First-principles data

With r2SCAN+U, we obtain for IrInFeO6 in #163 a computed band gap Eg of 0.26 eV.
Calculations on C18H24FeN14O6 in R-3 with r2SCAN+rVV10 shifted to the HSE06 gap yield a n∞ of 1.71, a high-frequency dielectric constant of 2.93, a refractive index at 589 nm of 1.74, a Δn(λ → ∞) of 0.023, a birefringence (λ = 589 nm) of 0.029 and an Abbe value of 28.